Calculated properties

CoCu3 in I4/mmm, tetragonal | DFT-PBEsol | electronic DOS in a window of about ±0.2 eV centered on the Fermi energy 1.227 states/eV per atom | mean Fermi speed 1.835 10⁵ m/s | spin polarization P close to the Fermi level -74.75 % | maximum site-projected spin moment 1.337 μB | magneto-crystalline anisotropy energy per atom (positive values indicate an easy axis) 0.028 meV per atom | uniaxial magnetocrystalline anisotropy constant Ku (positive for easy axis) 0.402 MJ/m³
SnBiSbTe4 in P2_1/m, monoclinic | r2SCAN+rVV10 | formation enthalpy -0.22 eV per atom
NaCu3S2 in R-3m, rhombohedral | DFT-HSE06 (remark: doubtful) | calculated minimum direct band gap 0.895 eV
CaFeIrGe2 in I-4m2, tetragonal | DFT (LDA) | frequency of the lowest Γ-point optical mode (negative values denote imaginary frequencies) 110.8 cm^-1
InHBr2 in I4/mcm, tetragonal | MACE-MPA-0 (machine-learned potential) | formation enthalpy -0.61 eV per atom
AgCuPS4 in I-4, tetragonal, (001) in-plane biaxial strain of +1.5% | DFT-PBEsol (remark: doubtful: the average over energy may be far from the value at the Fermi level itself, and can even change the other way) | electronic DOS in a window of about ±0.2 eV centered on the Fermi energy 0.617 states/eV per atom
Ca2CdO3 in P-3m1, trigonal | DD-PBE0 | calculated band gap 4.44 eV
CuHg2AlSe4 in I-42m, tetragonal | DFT-r2SCAN | formation enthalpy -0.49 eV per atom
VRhCoNi in Pmmm, orthorhombic, using the VRhCoPt cell parameters | MS-PBEl (remark: doubtful) | magnetic moment 0.21 μB per atom
Fe2PtB2 in P4/mbm, tetragonal | PBEsol+SOC | calculated band gap 0.00 eV
Ta3PdAu2Zn6 in Cmmm, orthorhombic | optB86b-vdW | electronic DOS in a window of about ±0.4 eV centered on the Fermi energy 0.399 states/eV per atom
Pb4Sn3S6Se in Cm, at 1 GPa | N12 | cell volume per atom 25.4 Å³ per atom
In3NAsSb in Cm, monoclinic | DFT-HSE06 | electronic DOS in a window of about ±0.4 eV centered on the Fermi energy 0.143 states/eV per atom
IrAlO4 in I41md, -2% uniaxial strain along [110] | DFT-r2SCAN | cell length a 6.248 Å | unit-cell edge length c 5.994 Å | crystal density 8.043 g/cc | mean NN distance 1.887 Å | minimum first-shell coordination distance d_min of Ir 1.916 Å | longest Ir–neighbour distance in the first coordination sphere 1.977 Å
TiC in P6_3/mmc, hexagonal | rMS-RPBEl | electronic DOS in a window of about ±0.2 eV centered on the Fermi energy 0.250 states/eV per atom | mean Fermi speed 4.425 10⁵ m/s
Zr4RhGa in P4/mcc, tetragonal | PET-OMat-S (machine-learned potential) | cell volume per atom 20.3 Å³ per atom
Fe3In4 in C2/m, monoclinic, under 4 GPa | DFT-PBEsol | magnetic moment 0.00 μB per atom
TaRh2B4 in Immm, orthorhombic | DFT-HSE06 | bulk modulus K 328 GPa
IrCuHgGa in I-4m2, tetragonal | PET-MAD-S 1.6 (machine-learned potential) (remark: doubtful: it relaxed to a cell whose proportions differ from the given one's by over 8%) | cell volume per atom 15.2 Å³ per atom
SrZnOTe in P6_3mc, hexagonal | evGW0@PBEsol | calculated band gap 3.24 eV
MoCo4Pt in F-43m, +3% biaxial strain in the (001) plane | DFT (LDA) (remark: doubtful) | magneto-crystalline anisotropy energy per atom (positive values indicate an easy axis) 0.003 meV per atom | uniaxial magnetocrystalline anisotropy constant Ku (positive for easy axis) 0.037 MJ/m³ | M_orb for the most magnetic atomic species 0.035 μB | elastic strain energy 29.98 meV per atom | mean biaxial stress (tension positive) 13.11 GPa
TaMo2Si2C5 in P3m1, trigonal | DFT-PBEsol | formation enthalpy 0.27 eV per atom
VZn in P4/nmm, tetragonal | MACE-MPA-0 (machine-learned potential) (remark: without LO-TO splitting) | highest optical phonon frequency at Γ 182 cm^-1
Hf5TaAg2 in P-4m2, -1.2% uniaxial strain along [001] | DFT-r2SCAN | average strain perpendicular to the loading direction 0.279 %